Formula  Space group  Case  Method  Result
InGa2As3  I-4m2  -  r2SCAN  mean distance to the nearest neighbour 2.495 Å; lattice constant a 4.102 Å; lattice constant c 17.54 Å; mean distance from the As site to its 4 nearest neighbours 2.520 Å
Zr6ScGa2O3  C2/m  -  LDA  computed band gap 0.00 eV
monoclinic Ag₂ZnSnS₄  Pc  ε_biax = +1.5% in the (001) plane  r2SCAN  volume 23.3 Å³ per atom
tetragonal IrPd₃Cu₄  P4/mmm  -  r2SCAN  resistivity from phonons at 300 K (in the basal plane) 11.92 μΩ cm; resistivity from phonons at 300 K (along c) 23.22 μΩ cm; electron-phonon coupling constant λ 0.374; electrons' mean free path at 300 K 7.596 nm
orthorhombic Sn₂Si₂CGe₃  Amm2  under uniaxial strain of -1.5% in the [001] direction  r2SCAN  lowest optical phonon at the zone centre (negative if imaginary) 50.88 cm⁻¹
orthorhombic Pb₃O₄  Pbam  ε_biax = -0.75% in the (100) plane  HSE06  computed smallest direct gap 2.608 eV
cubic ScTiRuFe  F-43m  -  MACE-MPA-0 (machine-learned potential)  longitudinal speed of sound in a polycrystal 6.076 km/s; transverse speed of sound in a polycrystal 3.226 km/s; elastic Debye temperature 434.9 K
Mn3Ga  Fm-3m  -  HSE06  formation energy -0.13 eV per atom
tetragonal MgCdZn₂Se₄  P-42m  -  PBEsol  volume 24.6 Å³ per atom
trigonal ordered Sn₁.₂₅Si₀.₇₅C  P3m1  -  r2SCAN  density of states within about 0.4 eV of the Fermi level 0.253 states/eV per atom
monoclinic Ag₂CdSiSe₃Te  Cm  -  r2SCAN  lowest optical phonon at the zone centre (negative if imaginary) 27.04 cm⁻¹
orthorhombic ordered Sc₀.₇₅Ga₀.₂₅N  Pmmm  -  PBEsol on HSE06 bands+SOC  electron mobility at 300 K (mean over directions) 307.8 cm²/(V s); electron mobility at 300 K (in the strained plane, on average) 420.4 cm²/(V s); electron mobility at 300 K (normal to the strained plane) 82.77 cm²/(V s); hole mobility at 300 K (mean over directions) 167.4 cm²/(V s); hole mobility at 300 K (in the strained plane, on average) 205.4 cm²/(V s); hole mobility at 300 K (normal to the strained plane) 91.49 cm²/(V s)
tetragonal Ru₂Rh₃Al₅  P4/mmm  -  PBEsol  bulk modulus 215 GPa
trigonal Bi₄S₄I₃Cl  P3m1  -  HSE06+D3(BJ)  volume 30.2 Å³ per atom
cubic Y₂GaAg  Fm-3m  -  HSE06  formation energy -0.55 eV per atom
trigonal HfV₂S₄Se₂  P-3m1  -  rVV10  volume 20.7 Å³ per atom
orthorhombic ordered In₀.₈Al₀.₂P  Imm2  -  r2SCAN  formation energy -0.44 eV per atom
rhombohedral Cd₂Hg₂ZnSe₅  R3m  ε_biax = +1.2% in the (10-10) plane  HSE06  volume 28.3 Å³ per atom
rhombohedral CoNi₃  R-3m  ε_biax = +2.4% in the (0001) plane, all other strains zero  r2SCAN  mean distance to the nearest neighbour 2.487 Å; shortest distance from Co to its first shell of neighbours 2.485 Å; longest distance from Co to its first shell of neighbours 2.512 Å
hexagonal V₄GaSiC₂  P-6m2  -  PBEsol  formation energy -0.62 eV per atom
PdPt5Ge3  Amm2  -  HSE06  volume 15.3 Å³ per atom
tetragonal MgAl₂Se₄  I-42m  -  TM  electron effective mass 0.21 electron masses
rhombohedral NiRhF₆  R-3  ε_biax = +2.4% in the (0001) plane  MS0  magnetic moment 0.38 μB per atom
trigonal Ca₂CdI₆  P-31m  -  LDA  mean electronic relative permittivity 4.669; long-wavelength refractive index (mean over directions) 2.161; birefringence (extraordinary less ordinary index) -0.102
rhombohedral In₅NP₂As₂  R3m  ε_biax = -0.8% in the (0001) plane  HSE06  computed band gap 0.00 eV
tetragonal Li₂NaTaS₄  P-42m  ε_biax = +4.5% in the (001) plane  GW (G₀W₀@HSE06)  computed smallest direct gap 6.185 eV
K2GeBr4  C2/m  -0.5% biaxial strain in the (001) plane  HSE06  computed band gap 3.15 eV
monoclinic Zn₃SeS₂  Cc  -  HSE06  computed band gap 3.08 eV
La4Y4Bi3Sb  I4mm  -  PBEsol  density of states within about 0.4 eV of the Fermi level 1.116 states/eV per atom; highest zone-centre vibration of the computed cell 174.5 cm⁻¹; energy of mixing from LaYBi and LaYSb in the P4/nmm structure 1.169 meV/atom
wolframite-type ScTaO₄  P2/c  ε_biax = +1.5% in the (010) plane, all other strains zero  r2SCAN  energy relative to the unstrained cell 7.433 meV/atom; mean in-plane stress, positive in tension 6.618 GPa
Ta2Si  P-3m1  -  MACE-MPA-0 (machine-learned potential)  volume 16.9 Å³ per atom
monoclinic Cu₂Ga₂STe₃  C2  ε_biax = -1% in the (001) plane  HSE06  longest distance from Ga to its first shell of neighbours 2.640 Å; strain normal to the (001) plane 0.881 %